Calculated properties

crystal, symmetry, system, theory, result
tin(IV) pyrophosphate, "P-1, #2", at 300 K, DFT-r2SCAN, frequency ω at which the normalized cumulative κL reaches 50% 65 cm⁻¹; frequency ω at which the normalized cumulative κL reaches 90% 226 cm⁻¹
Ca3NiMnO6, "R-3c, #167", -, r2SCAN+U, "single-axis rms displacement u_rms (Ca, 0 K) 0.046 angstrom; single-axis rms displacement u_rms (Ni, 0 K) 0.042 angstrom; single-axis rms displacement u_rms (Mn, 0 K) 0.034 angstrom; single-axis rms displacement u_rms (O, 0 K) 0.056 angstrom"